PBE+D3 gives the (11-20) surface of Ag2LiCl2Br (space group P3m1) (7.7 Å film) an ionization potential of 6.19 eV.
GGA-PBEsol gives the (0 1 0) facet of hafnium zirconium oxide (HfZrO4) (space group #7) (5.2 Å film) (remark: doubtful: the cells may differ in a second way, such as a distortion that only some of them made, so their differences needn't come from the stated change) an ionization potential of 7.34 eV.
HSE06@PBE gives the (11-20) facet of indium aluminum nitride (InAlN2) (space group #156) (6.6 Å film) an ionization potential of 6.20 eV.
HSE06@PBE predicts that a two-dimensional (2D) nanosheet of InGaSeTe (space group #8) (3 layers) (remark: doubtful) has an ionization potential of 5.30 eV.